First-principles data

| formula | space group | method | computed direct bandgap Eg,dir (G0W0 with SOC) [eV] | computed minimum direct gap minus fundamental gap from G0W0 with spin-orbit coupling [eV] |
|---|---|---|---|---|
| monoclinic Ag1 Hf1 Rb1 Te3 | P2_1/m | G0W0 from r2SCAN (with r2SCAN's spin-orbit coupling added) | 0.95 | 0.04 |
| wurtzite-derived Zn3MoN4 | - | G0W0 from r2SCAN (with r2SCAN's spin-orbit coupling added) | 3.57 | 0.24 |